crystal & symmetry & theory & ρ [g/cc] & energy above the lowest-energy combination of other phases [meV per atom] & cohesive energy (E$_{coh}$) [eV/atom] & electronic DOS g(E$_F$) [per eV per atom] \\
\hline
Hg1 Lu1 Sn1 & P$\bar{6}$2m & r²SCAN & 11.13 & 138 & 3.01 & 0.68 \\